Task: estimate the PBEsol result for a two-dimensional (2D) nanosheet of ScSbSeTe₂ (remark: doubtful).
Answer: E_vac − E_CBM 4.93 eV